## bare TiN(100), reaction Ru(EtCp)2 → C14H17Ru* + H* (by C-H scission, on the surface's metal atoms; Ru(EtCp)2 = bis(ethylcyclopentadienyl)ruthenium) at a full inhibitor layer of octylphosphonic acid (bound by OctPO3H2 → PC8H18O3* + ½ H2; 5.0 per nm²), less one molecule per cell,, 1.78 nm² cell, gas at 10 Pa
transition-state theory on r2SCAN+rVV10 results
remark: not checked against measurements; a lower path may exist; from a constrained structure, not a true saddle; its electronic state is in doubt; the final products' energy is unknown; with estimated vibrations
log10 of the net rate per site in s⁻¹ at 150 °C, ignoring competing reactions: -36.2
log10 of the net rate per site in s⁻¹ at 250 °C, ignoring competing reactions: -29.5
log10 of the net rate per site in s⁻¹ at 350 °C, ignoring competing reactions: -24.9